First-principles data

At the BLYP level, the (001) surface of Ti3Rh2Pt2 (space group C2/m) (12.6 Å film) shows a calculated E_g of 0.00 eV.

According to rVV10, the (111) facet of barium osmium hydride (Ba2OsH6) (space group Fm-3m) (film thickness 9.2 Å) has a calculated E_g of 1.39 eV.

According to PBEsol+DMFT, the (100) facet of zirconium cobalt silicide (ZrCoSi) (space group P4/nmm) (film thickness 5.6 Å) has a calculated E_g of 0.00 eV.

According to B1WC, ordered Cd0.8Hg0.2Te0.2S0.2Se0.6 (space group Pm) has a calculated E_g of 0.90 eV.

According to DFT (LDA), the (100) facet of strontium hafnium tin oxide (Sr2HfSnO6) (space group I4/m) (film thickness 11.4 Å) has a calculated E_g of 2.64 eV.

According to HSE06+D3(BJ), VPt2SSe5 (space group Cm) has a calculated E_g of 0.39 eV.

According to TASK, the (11-20) surface of LiTaO2 (space group P63/mmc) (7.2 Å film) has a calculated E_g of 0.58 eV.

According to WC, the intermetallic PdIn2(010) surface (space group Fddd) (film thickness 9.8 Å) has a calculated E_g of 0.00 eV.

At the GW (G₀W₀@r2SCAN) level, irarsite (IrAsS) (space group P2_13) shows a calculated E_g of 2.13 eV.

According to DFT-HSE06, ScBi2O4I (space group P4/mmm) has a calculated E_g of 2.38 eV.

According to DFT-PBEsol, a (110) film of GdPdBi (about 12 Å thick, with La for the outermost Gd) has a calculated E_g of 0.00 eV.

According to DFT-HSE06, the fluorite CaF2(311) surface (film thickness 11.5 Å) has a calculated E_g of 7.55 eV. In the lab, bulk CaF2 (fluorite, Fm-3m) shows a band gap of 12.2 eV (low temperature).

According to DFT-PBEsol, intermetallic Ir5Pt3Ni2 (space group Cm) has a calculated E_g of 0.00 eV.

At the DFT-HSE06 level, the (100) surface of BaZn2Al5 (space group Immm) (6.3 Å film) shows a calculated E_g of 0.00 eV.

At the vdW-DF3-opt1 level, the (100) facet of nickel tin arsenide (Ni8SnAs2) (space group P-1) (film thickness 8.2 Å) shows a calculated E_g of 0.00 eV.

At the GW (G₀W₀@r2SCAN) level, Sb2Se5 (space group C2/m) shows a calculated E_g of 1.33 eV.

At the DFT-HSE06 level, strontium niobium oxide (Sr2NbO4) (space group I4/mmm) shows a calculated E_g of 0.00 eV.

At the DFT-HSE06 level, sodium technetium iodide (Na2TcI6) (space group R-3) shows a calculated E_g of 0.00 eV.

At the DFT-HSE06 level, Co4Ni5 (space group I4/mmm) shows a calculated E_g of 0.00 eV.

At the DFT-HSE06 level, a (100)-oriented film of TaGeSb (thickness: approx. 7 Å, indexing: ordered cell, substitution: V for outermost Ta) shows a calculated E_g of 0.00 eV.

At the DFT-PBEsol level, the (001) surface of ZrIr2Si (space group Cmcm) (6.9 Å film) shows a calculated E_g of 0.00 eV.

At the HSE03 level, the (11-20) surface of Mn3Co3Si2 (space group R3m) (5.9 Å film) shows a calculated E_g of 0.00 eV.

According to HISS, the (100) facet of rubidium gold selenide (RbAuSe) (space group Cmcm) (film thickness 10.1 Å) has a calculated E_g of 2.85 eV.

At the HISS level, a sheet of MoO2Cl2 (space group Cc) (1 layer) shows a calculated E_g of 3.78 eV.

According to r2SCAN+D3(BJ)-ATM, the (010) surface of KCNSe (space group P21/c) (7.5 Å film) has a calculated E_g of 4.47 eV.

At the DFT-HSE06 level, AcLa2O4Br (space group P4/mmm) shows a calculated E_g of 3.92 eV.

At the DFT-r2SCAN level, Mg2MoWSe8 (space group P2) shows a calculated E_g of 0.00 eV.

According to DFT-PBEsol, the ordered KPbAs0.5Sb0.5(11-20) surface (space group P3m1) (film thickness 8.8 Å) has a calculated E_g of 0.16 eV.

According to DFT-HSE06, the (11-20) surface of PtPdAgB (space group R3m) (6.1 Å film) has a calculated E_g of 0.00 eV.

According to v2-sregTM, a (11-20)-oriented film of iridium rhodium zinc silicide (IrRhZn4Si2) (thickness ~8 Å, Pt replacing the outermost Ir atoms) has a calculated E_g of 0.00 eV.

At the DFT-HSE06 level, a (11-20)-oriented film of ordered Mg0.25Cd0.5Hg0.25Te (thickness ~9 Å, Se replacing the outermost Te atoms) shows a calculated E_g of 1.89 eV.

According to DFT-HSE06, intermetallic Rh4Ni (space group Immm) has a calculated E_g of 0.00 eV.